Calculated properties

At the r2SCAN meta-GGA level, O6 Sn1 V2 (space group Cm) (remark: doubtful: the cell and its end members may not have kept one structure) shows a ΔH_mix relative to SnO2 (C2/m) and VO2 (C2/m) of 50.25 meV atom⁻¹.